DFT results

crystal	space group	system	method	remark	result
C54 Si2Ti	Fddd, No. 70	(001) slab, 12.8 Å slab	r2SCAN	doubtful: it includes the strain energy of another functional's geometry	surface energy per unit area 1.99 J/m²
TiW2	Cmmm, No. 65	(010) slab, 13.5 Å slab	PBE	-	mean density of states in a window of roughly ±0.2 eV centred on E_F 1.063 states/eV per atom
N2RuW	P3m1, No. 156	neutral C at an interstitial site, 32-atom simulation cell, with respect to the elemental phases	rVV10	doubtful: it includes the strain energy of another functional's geometry	formation energy E_f 5.76 eV
GeO4Zr	Cmmm, No. 65	(010) slab, 10.0 Å slab	PBE	doubtful: it includes the strain energy of another functional's geometry	surface energy per unit area 1.14 J/m²